Calculated properties

W2In2PC [Amm2], on the lattice of W2In2BC; DFT (PBEsol) (remark: doubtful: the k-mesh, or the interpolation on it, may be too coarse); density of states within about 0.2 eV of the Fermi energy: 0.457 states/eV per atom
tetragonal SrLaFe2O6 [P4/mmm], +2% [001] uniaxial strain; optB88-vdW; net magnetization: 0.63 μ_B/atom
hexagonal Co2Si [P6_3/mmc], at a pressure of 10 GPa; r2SCAN meta-GGA; density of states within about 0.2 eV of the Fermi energy: 0.735 states/eV per atom
monoclinic InGa2AlO6 [Cm], at a pressure of 3 GPa; DFT (PBE) (remark: doubtful); direction-averaged hole mass mh (harmonic mean): 5.115 mₑ
trigonal ZrPCl [P3m1]; PET-OMAD-S+D3(BJ) (machine-learned potential); elastic stiffness constant C44: 12.74 GPa; ν_VRH: 0.235
hexagonal Mn2PI [P-6m2]; PET-OMat-S (machine-learned potential) (remark: not the ground state); ΔHf: -0.07 eV atom⁻¹
Ga5AlN4P2 [Cm], -1% biaxial strain in the (001) plane; MS2; cell volume per atom: 13.5 Å3/atom
orthorhombic WMo2ReS8 [Pmm2], +2.4% [010] uniaxial strain, lateral dimensions fixed; r2SCAN meta-GGA; density of states within about 0.4 eV of the Fermi energy: 0.224 states/eV per atom
hexagonal CoSe [P6_3/mmc], at a pressure of 2 GPa; DFT (PBEsol); min. optical phonon freq. at Γ (imag. as negative): 104.8 cm-1
hexagonal Zr4AlN3 [P6_3/mmc]; DFT (PBE); ΔHf: -1.45 eV atom⁻¹
rhombohedral PbMgSSe [R3m]; PET-MAD-S 1.6 (machine-learned potential); cell volume per atom: 27.7 Å3/atom
hexagonal WMo3N4 [P6_3mc], +2% biaxial strain in (0001), no Poisson relaxation; r2SCAN meta-GGA (remark: doubtful); E_strain: 18.05 meV per atom
PtAgCu3 [R3m], +2.4% biaxial strain in the (11-20) plane; MACE-MPA-0 (machine-learned potential); E_strain: 11.21 meV per atom; average in-plane stress (tensile positive): 5.142 GPa
monoclinic Zn2Ta2O7 [C2/m]; vdW-DF2; calculated bandgap: 3.38 eV
Sn2Ge3 [Cm], +2.25% biaxial strain in the (001) plane; PET-MAD-S 1.6 (machine-learned potential); E_strain: 7.740 meV per atom; average in-plane stress (tensile positive): 1.951 GPa
triclinic BiSbAs2O10 [P-1]; DFT (PBE); ΔHf: -1.07 eV atom⁻¹